Compound; Method; Remark; Barrier to pass through the sheet from where it lands [eV]
one strontium atom on an unsupported 1T-PtSe2 monolayer with two selenium vacancies, one on each side, at the closest possible distance; HSE06+rVV10 on r2SCAN+rVV10 geometries; "not checked against measurements; leaving the opening costs more"; 1.53
single Mg atom on freestanding 1H-MoTe2 monolayer with an Te divacancy formed by removing the top and bottom Te atoms of one column; r2SCAN+rVV10; "not checked against measurements; may not be converged; assumes that the spin changes freely; leaving the opening costs more"; 0.72
one Br atom on free-standing graphene with a divacancy whose 4 rim atoms are replaced by N and O in turn; RPBE-D3(0) on r2SCAN+rVV10 geometries; "r2SCAN+rVV10 missed the one such barrier measured; bonds of the sheet break open; the atom probably desorbs more easily than it passes; partly strain, at r2SCAN+rVV10's lattice constant"; 2.97
one vanadium atom on free-standing monolayer 1H-WSe2 with a vacancy of one tungsten and all its six selenium neighbours; rev-vdW-DF2 on r2SCAN+rVV10 geometries; "not checked against measurements; the empty opening is metastable; leaving the opening costs more"; 0.88
one lead atom on an unsupported 1T-TiS2 monolayer with two sulfur vacancies, one on each side, at the closest possible distance; rev-vdW-DF2 on r2SCAN+rVV10 geometries; "not checked against measurements; the empty opening is metastable"; 1.40
one magnesium atom on an unsupported 1T-HfSe2 monolayer with two selenium vacancies, one on each side, at the closest possible distance; rev-vdW-DF2 on r2SCAN+rVV10 geometries; "not checked against measurements; the empty opening is metastable"; 1.01